First-principles data

MACE-MPA-0 (machine-learned potential) gives hafnium molybdenum zirconium nitride (HfMoZr4N6) (Pm) a mean atomic volume of 11.9 A^3/atom.